DFT results

Q: What does DFT (LDA) give for Rb4ZrTiP4 (I222)?
A: The hole mass (harmonic mean over directions) is 0.351 m_e.

Task: estimate the DFT-r2SCAN result for Na4K2I5Cl (C2/m).
Answer: hole mass (harmonic mean over directions) 0.994 m_e